Calculated properties

Task: estimate the transition-state theory on r2SCAN+rVV10 result for the ligand transfer F* + Zn(CH3)2 → CH3* + ZnF(CH3), which hands CH3 to a top Zn atom (originally bonded to 5 F) on (110) ZnF2 surface (in-plane supercell area: 1.65 nm2) (remark: this method missed its lab check on barriers; the products lie above the transition state).
Answer: log10 k_ads→TS (s⁻¹) at 150 °C, adsorbed state as reactant 10.6, log10 k_ads→TS (s⁻¹) at 250 °C, adsorbed state as reactant 10.9 and log10 k_ads→TS (s⁻¹) at 350 °C, adsorbed state as reactant 11.0

Q: What does G₀W₀@r2SCAN + r2SCAN+rVV10 relaxation energies give for a cerium substitutional on molybdenum in rhombohedral molybdenum disulfide (remark: not converged with the cell's size; less sure for a partly filled d or f shell; a lower state may be missing; not checked against measurements)?
A: The (1-/0) defect level above the top of the valence band is 0.05 eV.

Q: What does r2SCAN+rVV10 give for a Hf atom (bonded to 4 Cl, and to 2 N of the surface) of intact adsorbed HfCl4 on TiN(111), with a full layer of NH in the places of the next N (coverage 1.08 per nm²) (remark: an idealized termination)?
A: The length of the shortest hafnium–chlorine bond is 2.46 Å, the d_max(Hf–Cl) is 2.48 Å, the Hf–N bond length to the surface is 2.28 Å and the height z (z = 0 at the top heavy atom of the adsorbate-free surface) is 1.9 Å.

Q: What does PBEsol on r2SCAN geometries give for a gallium substitutional on carbon in trigonal ditungsten carbide [P-31m, trigonal] (most favorable crystallographically distinct site, rich conditions limited only by the pure elements or spontaneous vacancies, no other intermetallics or compounds included) (remark: not checked against measurements)?
A: The solution energy of Ga under W-rich conditions, relative to bulk Ga is 4.68 eV and the solution energy of Ga under C-rich conditions, relative to bulk Ga is 4.89 eV.

Task: estimate the r2SCAN on HSE06 geometries result for the fluorine–fluorine complex (F_O–F_O) in orthorhombic disilicon dinitride oxide [Cmc2_1, orthorhombic] (charge -1, spin 1/2, about Cs symmetry, nucleus: Si with 3 N at 1.74 to 1.77 Å, 2.94 Å from the atom with the most spin, mean of 2 alike) (remark: this charge is never the stable one).
Answer: spin density integrated over the atom's Voronoi cell 0.024 electrons

Task: estimate the PBEsol with a finer k-mesh on r2SCAN+rVV10 geometries result for the Ir(111)/Pca2_1-Hf0.5Zr0.5O2(111)/Ir(111) junction in short circuit (6 cation planes thick, ordered alloy, fcc Ir strained to fit the film, abrupt single-domain model, polarization counted from cubic fluorite, with 1/2 O removed for each outermost cation at its top interface, polarized toward the top interface) (remark: not checked against measurements; includes any change in the interface's reconstruction).
Answer: reduction energy of the stoichiometric interface (relative to O2 at 0 K, uncorrected) 2.92 eV per O removed

Task: estimate the PBEsol on HSE06 geometries result for an osmium substitutional on aluminum in wurtzite aluminum nitride [P6_3mc, hexagonal] (charge 0, spin 1/2, about Cs symmetry, nucleus: Os with 4 N at 2.00 to 2.14 Å, part of the defect and with the most spin) (remark: transition-metal guests' couplings missed their lab check; the orbital term is left out, and may be large; the isotropic part lacks core polarization).
Answer: dipolar hyperfine coupling constant T of ¹⁸⁹Os (A∥ = A_iso + 2T) 80.3 MHz

Q: What does LAK on r2SCAN geometries give for an O atom (bonded to 2 In and 2 Zn; 2.55 Å from the defect) at an O vacancy (charge +2; the missing O was bonded to 4 In; nearest metals In at 2.2 Å, In at 2.3 Å, In at 2.4 Å, In at 2.8 Å and Zn at 3.2 Å) in amorphous ternary oxide containing indium and zinc in a mole ratio of 1 to 1 (remark: such values missed their lab check; a learned potential made the glass)?
A: The ¹⁷O QCC (C_Q) is 3.42 MHz.

Q: What does r2SCAN+rVV10 give for the reaction Ta-O + HCl → Ta-Cl + H-O of one molecule with one Ta-O bond in amorphous Ta2O5 (at one 1.9 Å bond picked as typical, with the attacked Ta bonded to 6 O, and the leaving O to 2 Ta at an angle of 141° to the bond, before the molecule comes) (remark: a learned potential made the glass)?
A: The net Bader charge of the tantalum atom under attack is 2.90 e and the q_Bader(leaving O) is -1.15 e.

Task: estimate the rev-vdW-DF2 result for an ordered monolayer of the thiol C18H38S (R-SH → RS* + H*, R = octadecyl, H* on a surface anion) on bare tetragonal SrTiO3(001), SrO-ended (4.95 molecules per nm², 3 per cell) (remark: this kind of calculation missed its lab check; such tilts were far too large; protons moved, so the layer isn't quite the equation's product).
Answer: mean chain tilt from the substrate normal 30 °

Q: What does HSE give for the platinum–zinc complex (Pt_Si–Zn_Si) in diamond cubic silicon (charge -1, spin 1/2, about Cs symmetry, nucleus: Si with 1 Pt at 2.34 Å and 3 Si at 2.35 to 2.36 Å, 2.34 Å from the atom with the most spin) (remark: sensitive to the k-mesh; rough, as it's sensitive to the k-mesh; the isotropic part lacks core polarization)?
A: The ²⁹Si isotropic hf coupling (Axx + Ayy + Azz)/3 is -101 MHz and the anisotropic part b of the silicon-29 hyperfine interaction (where A∥ = a + 2b) is -21.8 MHz.

Q: What does transition-state theory on RPBE//r2SCAN+rVV10 give for the ligand transfer O* + COCl2 → O-COCl* + Cl*, which hands Cl to a top Si atom (originally bonded to 4 O) on amorphous SiO2 with 1.4 free OH per nm² (1.45 nm² cell) (remark: not checked against measurements; one patch of a glass that a learned potential made; the site is in a strained three-membered ring; the surface is metastable, as it has a lower form)?
A: The log10 of the pseudo-first-order rate constant in s⁻¹ per free site, from the gas at 1 Torr and 150 °C is -23.3, the log10 of the pseudo-first-order rate constant in s⁻¹ per free site, from the gas at 1 Torr and 250 °C is -18.8 and the log10 of the pseudo-first-order rate constant in s⁻¹ per free site, from the gas at 1 Torr and 350 °C is -15.6.

Task: estimate the r²SCAN result for an O atom (bonded to 3 In and 1 Ga; 3.68 Å from the defect) at an O vacancy holding two H (charge +2; as one H on metal and a hydroxyl; the missing O was bonded to 3 Ga; nearest metals Ga at 1.8 Å, Ga at 2.3 Å, Ga at 2.7 Å, Ga at 3.0 Å and Ga at 3.0 Å) in amorphous In-Ga oxide (In:Ga = 1:2) (remark: such values missed their lab check; a learned potential made the glass).
Answer: ¹⁷O QCC (C_Q) 1.88 MHz and quadrupolar asymmetry parameter ηQ 0.81

Q: What does PBEsol on HSE06 geometries give for an osmium substitutional on gallium in wurtzite gallium nitride (charge +3, spin 1, about C3v symmetry, nucleus: Ga with 4 N at 1.93 to 2.00 Å, 5.18 Å from the atom with the most spin)?
A: The CQ(⁶⁹Ga) is 16.3 MHz and the spin density integrated over the atom's Voronoi cell is 0.000 electrons.

Task: estimate the HSE result for the nitrogen–nitrogen complex (N_O–N_O) in rutile tin dioxide (charge 0, spin 1, about C2h symmetry, nucleus: Sn with 6 O at 2.06 to 2.07 Å, 3.79 Å from the atom with the most spin, mean of 4 alike).
Answer: spin density integrated over the atom's Voronoi cell 0.000 electrons

Q: What does r2SCAN ΔSCF on HSE06+D3(BJ) geometries give for a Hf atom (bonded to 6 O at 1.96 to 2.23 Å; 4.9 Å from the defect's centre; 2.9 Å into the amorphous HfO2 from the interface) at interstitial H (charge +1; 1.7 Å into the amorphous HfO2 from the interface) in a stack of a-HfO2 on monolayer WSe2 (remark: atoms' shifts narrowly missed their lab check; one small model of the interface; includes a wider rearrangement of the stack; the frozen core made Hf's shifts 21% too large in test molecules)?
A: The ΔBE (Hf 4f, same atom, with defect minus without) is 0.09 eV.

Q: What does GGA-PBEsol give for the band of the bend of OH bonded to two Hf (the 2nd highest in wavenumber of 3 such; 3 modes per cell) at the reacting site before the step O-H* + MoO2Cl2 → O-MoO2Cl* + HCl on hydroxylated m-HfO2(001) with 7.6 bridging OH/nm² (slab model with a cell area of 1.1 nm²) (remark: not checked against measurements)?
A: The out-of-plane IR intensity per cell is 3.3 km/mol.

Q: What does LAK on r2SCAN geometries give for an In atom (bonded to 5 O and 1 H; to 6 O without the defect; 1.97 Å from the defect) at an O vacancy holding one H (charge +1; as H on metal; the missing O was bonded to 1 In and 2 Zn; nearest metals Zn at 1.8 Å, Zn at 1.9 Å, In at 2.0 Å, In at 3.2 Å and In at 3.7 Å) in amorphous ternary oxide containing indium and zinc in a mole ratio of 5 to 1 (remark: such values missed their lab check, which had only other elements; a learned potential made the glass)?
A: The QCC C_Q for In-115 is -136 MHz.

Q: What does r2SCAN with HSE06 band edges give for the chlorine interstitial in rhombohedral lithium niobate [R3c, rhombohedral] (remark: a lower state may be missing; the guest may have taken a host atom's site; an unsure finite-size correction; the host's gap is unsure)?
A: The (3+/5+) defect level above the top of the valence band is 1.48 eV and the (3+/5+) defect level below the bottom of the conduction band is 3.55 eV.

Q: What does RPBE give for an ordered alloy with Zn on 1 of 16 Ru sites in Ru [P63/mmc] (neutral Ru15Zn cell of symmetry P-6m2, in tension along [0001], other stresses relaxed)?
A: The true stress at 1% tensile strain is 4.25 GPa, the true stress at 2.5% tensile strain is 10.2 GPa, the true stress at 5% tensile strain is 18.6 GPa, the true stress at 7.5% tensile strain is 24.5 GPa, the true stress at 10% tensile strain is 27.2 GPa and the true stress at 12.5% tensile strain is 28.0 GPa.

Task: estimate the r2SCAN+rVV10 result for a single Au adatom on 3% biaxially tensile-strained Cu(110).
Answer: adatom–surface-atom exchange energy 0.012 eV

Q: What does ωB97X-D3(BJ) give for the SnH3(CH3) + AlH3 → SnH4 + AlH2(CH3) ligand-exchange transition state in the gas phase (S = 0 pathway)?
A: The magnitude of ν_imag is 277 1/cm, the length of the extra tin-aluminum bond connecting the two reaction partners is 2.84 Å, the Sn–Al Mayer BO (additional inter-reactant bond) is 0.27 and the Hirshfeld charge of the first reactant fragment is 0.14 e.

Task: estimate the rev-vdW-DF2 result for AlH(N(CH3)3) adsorbed on Al/Cu-terminated η2-CuAl(001) (axes b < c < a).
Answer: nearest-neighbour Al_ads–Cu_surf distance 2.56 Å, nearest-neighbour distance from adsorbate Al to surface Al 2.58 Å, nearest-neighbour H_ads–Al_surf distance 1.78 Å, intramolecular Al–N bond length of the adsorbed species 2.08 Å, intramolecular C–N bond length of the adsorbed species 1.48 Å and intramolecular Al–H bond length of the adsorbed species 1.72 Å

Task: estimate the r²SCAN result for an O atom (bonded to 3 In and 1 Zn; 2.92 Å from the defect) at an O vacancy holding one H (charge +1; as H on metal; the missing O was bonded to 3 In and 1 Zn; nearest metals Zn at 2.0 Å, In at 2.3 Å, In at 2.4 Å, In at 2.8 Å and In at 2.8 Å) in amorphous In-Ga-Zn oxide (In:Ga:Zn = 5:1:6) (remark: such values missed their lab check; a learned potential made the glass).
Answer: ¹⁷O QCC (C_Q) -2.34 MHz and quadrupolar asymmetry parameter ηQ 0.80

Task: estimate the DD-r2SCAN result for a palladium substitutional on indium in cubic indium phosphide [F-43m, cubic] (ground-state structure at each charge state q) (remark: the same atoms are lower as another defect; the spin is unsure).
Answer: lowest principal value of the defect elastic dipole, q = +1, Fermi energy at the valence-band maximum (expansion positive) -8.2 eV, middle principal elastic dipole moment at charge +1, Fermi level at VBM (sign convention: positive expands the crystal) -3.9 eV and maximum eigenvalue of the elastic dipole tensor Pij for q = +1 and EF = E_VBM (positive = expansive) -3.9 eV

Q: What does r²SCAN give for the 12 non-hydroxyl O atoms (those within 4 Å of the defect) at interstitial H (charge -1; as a hydroxyl; nearest metals Zn at 2.4 Å, Zn at 2.4 Å, In at 2.6 Å, Zn at 2.7 Å and In at 2.9 Å) in amorphous In-Zn oxide (In:Zn = 1:5) (remark: not checked against measurements; a learned potential made the glass; it may ionize in a larger cell; metals trap two of the electrons, and in HSE06 such forms are almost never as stable as charge +1; without the cell's charged background, about 0.2 eV higher per unit of positive charge)?
A: The average initial-state O 1s BE shift vs. the same atoms in the defect-free cell is 0.00 eV.

Q: What does LDA + Kubo-Greenwood on PBEsol geometries give for amorphous Mo48Si12O40 (melt-quenched, atoms at rest) (remark: the same calculation in r2SCAN missed its lab check on glasses; the true value may be far higher, owing to localization; its elements have begun to separate, so it may depend on the cell's size; a learned potential made the glass)?
A: The ρ0 is 401 micro-ohm cm.

Task: estimate the LAK on r2SCAN geometries result for an O atom (bonded to 1 In and 2 Ga; 3.01 Å from the defect) at interstitial H (charge +1; as a hydroxyl; nearest metals Zn at 2.6 Å, Ga at 2.8 Å, In at 2.8 Å, In at 2.8 Å and Ga at 2.9 Å) in amorphous In-Ga-Zn oxide (In:Ga:Zn = 2:1:3) (remark: such values missed their lab check; a learned potential made the glass; includes a lasting rearrangement of the glass).
Answer: ¹⁷O QCC (C_Q) 4.04 MHz

Task: estimate the r2SCAN on HSE06 geometries result for Ag on C's site in C [Fd-3m] (charge -1, spin 1, about C3v symmetry, nucleus: C with 4 C at 1.54 to 1.57 Å, 2.93 Å from the atom with the most spin, mean of 6 alike).
Answer: spin density integrated over the atom's Voronoi cell 0.010 electrons

Task: estimate the r2SCAN+rVV10 result for the (001) surface of α-PbO2-type (Pbcn) GeO2 (Δμ(H2O) of -1.5 eV w.r.t. an isolated water molecule at 0 K, minimum-energy termination located) (remark: not checked against measurements).
Answer: water uptake per unit area 4.4 H2O per nm²

Q: What does RPBE give for NH2 adsorbed on the clean Au(111) surface (non-dissociative adsorption, θ = 0.86 nm⁻²) (remark: the real surface's reconstruction is left out)?
A: The shortest interfacial N-Au bond, adsorbate N to substrate Au is 2.20 Å.

Task: estimate the transition-state theory on r2SCAN+rVV10 result for one H2O molecule in Hf2Si2O5N2 (amorphous) (remark: not checked against measurements; a learned potential made the glass; may hold only below about 10^-5 Pa; for the intact gas, which may also react with the glass; may be too low, as a cell with no path isn't counted; uncertain by an order of magnitude or more; a real film may be far more permeable; in some cells the gas reacts beyond the saddle, or a lower path may be missing).
Answer: log10 permeability in mol/(m s Pa) at 25 °C (dilute-gas limit, median of 4 cells) -47.5